First-principles data

Calculations on AlSb<sub>3</sub>Ti<sub>2</sub> (space group P-4m2, #115) with r2SCAN yield a bulk resistivity times mean free path along the axis where the product is largest of 96.8 ×10⁻¹⁶ Ω m².
With r2SCAN, we obtain for Cu<sub>6</sub>Ga (space group R-3, #148) a V/N of 11.9 Å^3/atom.